{"formula": "InGaZnO4 (amorphous)", "case": "H atom (neighbours Zn at 1.98 Å (which has 4 O); nearest O at 2.37 and 2.39 Å) with the most spin in its sphere at interstitial H (charge 0; as H on metal; nearest metals Zn at 2.0 Å, Ga at 2.3 Å, Ga at 2.5 Å, Zn at 2.6 Å and Zn at 2.7 Å)", "xc": "DFT (r2SCAN)", "remark": "a learned potential made the glass; the structure isn't a minimum in HSE06; this form is never the stable one in HSE06", "net s spin on the atom (in its PAW sphere) [electrons]": 0.294}
{"formula": "hydroxylated monoclinic-phase HfO2 (-111), OH site density 2.3 per nm² terminal plus 2.3 per nm² bridging", "case": "reaction O-H* + Hf(OiPr)4 → O-Hf(OiPr)3* + iPrOH (first ligand exchange), 1.31 nm² slab cell", "xc": "RPBE//r2SCAN+rVV10", "remark": "r2SCAN+rVV10 missed its lab check on barriers", "activation barrier (from the adsorbed state) [eV]": 0.62, "transition-state energy (relative to the separated reactants) [eV]": 0.43, "reverse barrier (from the adsorbed products) [eV]": 0.08, "overall barrier (largest rise from any state to a later one, desorption included) [eV]": 0.62}
{"formula": "Y(MeCp)3 adsorbed on α-cristobalite SiO2(101) with 4.9 single silanols per nm²", "case": "associative (non-dissociative) adsorption at 0.61 nm⁻²", "xc": "rev-vdW-DF2//r2SCAN+rVV10", "remark": "the same calculation in r2SCAN+rVV10 missed its lab check", "adsorption energy (negative if bound) [eV]": -1.28}
{"formula": "lone Mo adatom on a suspended 1H-MoS2 sheet, one layer thick, strained 6% in biaxial tension, with two nearest S vacancies on opposite surfaces", "case": "adatom binding site, substrate supercell of 79 atoms", "xc": "HSE06+rVV10 on r2SCAN+rVV10 geometries", "remark": "the spin state depends on the k-mesh", "highest filled level relative to the vacuum (on the atom's side) [eV]": -5.91, "lowest empty level relative to the vacuum (on the atom's side) [eV]": -5.26}
{"formula": "SiF2(CH3)2* dissociation into SiF2CH3* and CH3* on W(110)", "xc": "RPBE//rev-vdW-DF2", "remark": "the saddle is mainly another motion than the bond's breaking", "energy of the transition state relative to the gas-phase reactant [eV]": 1.35}
{"formula": "HCN(ads) → CH(ads) + N(ads) on Si-terminated NbSi2(10-12)", "xc": "RPBE//rev-vdW-DF2", "remark": "the barrier may be far too high, as the path may not begin at the reactant's lowest pose", "activation barrier from the adsorbed reactant [eV]": 0.95, "energy of the transition state relative to the gas-phase reactant [eV]": -0.42}
{"formula": "amorphous Al2O3 with 7.2 OH/nm²", "case": "reaction SiMe2Cl2 → SiMe2Cl* + Cl* (SiMe2Cl2 = dichlorodimethylsilane), lateral cell area: 1.11 nm²", "xc": "r2SCAN+rVV10", "remark": "this method missed its lab check on barriers; a lower path may exist; one patch of a glass that a learned potential made; the slab has a lower form", "activation barrier (from the adsorbed state) [eV]": 1.22, "transition-state energy (relative to the separated reactants) [eV]": 0.28}
{"formula": "amorphous Si3N4 with 4.3×10¹⁴ cm⁻² NH2 and 4.3×10¹⁴ cm⁻² NH", "case": "reaction N-H* + Hf(OiPr)4 → N-Hf(OiPr)3* + iPrOH (Hf(OiPr)4 = tetraisopropoxohafnium), 2.33 nm² periodic slab, gas held at 10 Pa", "xc": "transition-state theory on rev-vdW-DF2//r2SCAN+rVV10", "remark": "this method missed its lab check on sticking probabilities; its edge-sharing tetrahedra may be unusually reactive; one patch of a glass that a learned potential made; the slab has a lower form", "log10 of the net rate per site in s⁻¹, ignoring competing reactions (150 °C)": 3.9, "log10 of the net rate per site in s⁻¹, ignoring competing reactions (250 °C)": 2.5, "log10 of the net rate per site in s⁻¹, ignoring competing reactions (350 °C)": 1.1, "log10 of the net rate per site in s⁻¹, ignoring competing reactions (450 °C)": 0.1}
{"formula": "F2 on the 0.25 ML hcp-O (2×2) precovered Ru(0001) surface", "case": "coverage 0.99 per nm², reacted: split into 2 × F (on Ru), 1 F-F bond opened", "xc": "r2SCAN+rVV10", "nonlocal dispersion term of the adsorption energy [eV]": -0.18}
{"formula": "near-interface O vacancy with N incorporated in an amorphous Al2O3/bixbyite In2O3(001) stack", "case": "1.9 Å into the a-Al2O3 from interface 1", "xc": "hybrid DFT (HSE06)", "remark": "one site in one model; this method missed its lab check", "transition level above valence band of bixbyite In2O3 (+3/+2) [eV]": 1.04}
{"formula": "layer of O adatoms on Si-terminated ZrSi2(021) (lattice parameters c < a < b)", "case": "simulation cell of 0.92 nm² in the surface plane", "xc": "rev-vdW-DF2", "work function (1.1 per nm²) [eV]": 4.96, "mean Bader charge per adsorbate (1.1 per nm²) [e]": -1.45, "work function (4.4 per nm²) [eV]": 4.90, "mean Bader charge per adsorbate (4.4 per nm²) [e]": -1.50}
{"formula": "gas-phase dissociation SiH2(OEt)2⁺ → SiH(OEt)2 + H⁺", "xc": "ωB97M-V//ωB97X-D3(BJ)", "remark": "not checked against measurements", "dissociation energy at 0 K [eV]": 7.90}